Computed values

| Formula | Case | Theory | Remark | Result |
|---|---|---|---|---|
| O-vacancy defect near the interface between SiO2 and Si(110) | 3.4 Å into the amorphous SiO2 from interface 2, at a site bonded to 2 Si | HSE | one site in one model; one charge is only metastable; its rebonding leaves an atom further out short of a bond; this method missed its lab check | +2/0 trap level above the silicon valence band edge -0.19 eV; CTL (+2/0) depth below the Si CBM 1.32 eV; (+2/0) charge transition level above the VBM of amorphous SiO2 3.40 eV; E_C − E_t (+2/0, a-SiO2) 4.07 eV |
| Si vacancy near the interface of a HfO2/SiO2 stack on Si(110) | 2.8 Å into the Si from interface 1, the upper (110) face of Si against SiO2, at a site bonded to 4 Si | HSE | one site in one model; a metastable level; includes a wider rearrangement of the stack; not converged with the cell's size; this method missed its lab check | +2/+1 trap level above the silicon valence band edge 0.05 eV; CTL (+2/+1) depth below the Si CBM 1.07 eV; (+2/+1) charge transition level above the VBM of amorphous SiO2 3.60 eV; E_C − E_t (+2/+1, a-SiO2) 3.87 eV; (+2/+1) charge transition level above the VBM of amorphous HfO2 2.91 eV; E_C − E_t (+2/+1, a-HfO2) 2.64 eV |